Calculated properties

dissociation of adsorbed CH4 into CH3* and H* on the Ni/Si-terminated (111) surface of NiSi at a CH3 precoverage of 5.2 nm⁻², surface cell area 1.16 nm² / harmonic transition-state theory on rev-vdW-DF2 (remark: this method missed its lab check on clean surfaces' barriers) / log10 of the forward rate constant in s⁻¹ (200 °C): -6.0 / log10 of the forward rate constant in s⁻¹ (300 °C): -3.1 / log10 of the forward rate constant in s⁻¹ (400 °C): -1.1 / log10 of the backward rate constant in s⁻¹ (300 °C, per site at unit coverages): 7.2 / log10 of the reaction probability per collision from the gas (300 °C, if the layer doesn't block it): -14.8
shorted capacitor of wurtzite Al0.67Sc0.33N (0001) on Pt(111) and under Hf-ended HfN(111), 8 cation planes thick, ordered alloy with zigzag chains of the rarer cation, fcc Pt and rock-salt HfN strained to fit the film, abrupt single-domain model, polarized away from the top interface / TASK on r2SCAN+rVV10 geometries (remark: not checked against measurements) / out-of-plane electric field in the film (negative if it opposes the polarization): 9.0 MV/cm
gallium zinc oxide (amorphous, 5 Ga per 1 Zn), O atom (bonded to 3 Ga; 2.60 Å from the defect) at an O vacancy holding one H (charge +1; as H on metal; the missing O was bonded to 3 Ga; nearest metals Ga at 1.6 Å, Ga at 2.0 Å, Ga at 3.0 Å, Ga at 3.1 Å and Zn at 3.3 Å) / HSE06 on r2SCAN geometries (remark: such values missed their lab check; a learned potential made the glass; includes a lasting rearrangement of the glass) / quadrupole coupling C_Q of ¹⁷O: 4.40 MHz
Pbca ZrO2 (201), long axis along a, Δμ_H2O = -1.0 eV relative to an isolated molecule's energy at 0 K, lowest-energy termination / r2SCAN+rVV10 (remark: not checked against measurements) / water coverage: 8.0 H2O per nm²
bare rutile TiO2(110), ordered monolayer of the thiol C11H25NS (R-SH → RS* + H*, R = 11-aminoundecyl, H* on a surface anion) / BEEF-vdW on rev-vdW-DF2 geometries (remark: not checked against measurements; sensitive to the slab's thickness; a small difference, which magnifies errors; at one density or more, protons moved, so the layer isn't quite the equation's product) / reaction energy per added molecule (on going from 2.61 to 3.49 per nm², negative if favourable): -0.7 eV
gas-phase reaction ZrCl4 + CH3CH2OH → Zr(CH3CH2O)Cl3 + HCl / PW6B95-D3(BJ)//ωB97X-D3(BJ) (remark: the same calculation in ωB97M-V missed its lab check on activation energies) / activation enthalpy at 298 K (from separated reactants, singlet path): -0.4 kJ/mol
amorphous InGaZnO_x (In/Ga/Zn molar ratio 2/1/1), O atom (bonded to 3 In; 3.39 Å from the defect) at an O vacancy holding one H (charge -1; as H on metal; the missing O was bonded to 1 In, 1 Ga and 1 Zn; nearest metals Ga at 1.5 Å, In at 1.8 Å, Zn at 2.1 Å, In at 3.6 Å and In at 3.6 Å) / HSE06 on r2SCAN geometries (remark: such values missed their lab check; a learned potential made the glass; it may ionize in a larger cell; metals trap two of the electrons, and in HSE06 such forms are almost never as stable as charge +1) / quadrupole coupling C_Q of ¹⁷O: 5.73 MHz
4H-SiC [P63mc], Mg on Si's site next to interstitial F, in its lowest form at each charge / r²SCAN (remark: the spin is unsure; not checked against measurements) / lowest principal value of the elastic dipole (positive if it expands the crystal) (charge +1, Fermi level at the valence band top): 18.1 eV / middle principal value of the elastic dipole (positive if it expands the crystal) (charge +1, Fermi level at the valence band top): 19.0 eV / highest principal value of the elastic dipole (positive if it expands the crystal) (charge +1, Fermi level at the valence band top): 28.2 eV
zinc-blende BN, B-site vacancy complexed with a H interstitial defect, charge -1, spin 1/2, about Cs symmetry, nucleus: N with 3 B at 1.52 to 1.53 Å, with the most spin / DD-PBE0 on HSE06 geometries / isotropic ¹⁴N hyperfine coupling a: 44.3 MHz / axial ¹⁴N hyperfine coupling b (A∥ = a + 2b): 33.9 MHz / quadrupole coupling eQVzz/h of ¹⁴N: 2.51 MHz / net spin on the atom (in its Voronoi cell): 0.621 electrons
ordered In0.25Al0.75P [P-43m], Ru interstitial defect, atomically ordered alloy / r2SCAN with HSE06 band edges (remark: a lower state may be missing) / zero phonon line (hole capture at charge 0): 1.28 eV / relaxation energy (hole capture at charge 0): 0.22 eV / mean phonon energy (hole capture at charge 0): 33 meV / lower bound on the Huang Rhys factor (hole capture at charge 0): 6.5 / classical barrier to nonradiative capture (hole capture at charge 0): 1.32 eV / emission width at 300 K (hole capture at charge 0): 0.27 eV
amorphous In-Ga-Zn oxide (In:Ga:Zn = 3:2:1), Ga atom (bonded to 4 O; 2.29 Å from the defect) at interstitial H (charge -1; as H on metal; nearest metals In at 1.8 Å, Ga at 1.9 Å, Ga at 2.3 Å, In at 2.6 Å and Ga at 3.7 Å) / r²SCAN (remark: not checked against measurements; a learned potential made the glass; usually not the lowest form at this charge; includes a lasting rearrangement of the glass; without the cell's charged background, about 0.2 eV higher per unit of positive charge; with the core hole its sign may differ) / initial-state Ga 1s binding-energy shift (relative to its element's mean in the defect-free film): -0.09 eV / initial-state Ga 1s binding-energy shift (relative to the same atom without the defect): -0.12 eV
hafnon (HfSiO4), Ti replacing Hf complexed with a Si-site vacancy, charge -3, spin 1/2, about Cs symmetry, nucleus: O with 2 Hf at 2.05 to 2.12 Å and 1 O at 2.21 Å, with the most spin / DD-PBE0 on HSE06 geometries / isotropic ¹⁷O hyperfine coupling a: -66.4 MHz / axial ¹⁷O hyperfine coupling b (A∥ = a + 2b): -131 MHz / quadrupole coupling eQVzz/h of ¹⁷O: -14.8 MHz / net spin on the atom (in its Voronoi cell): 0.873 electrons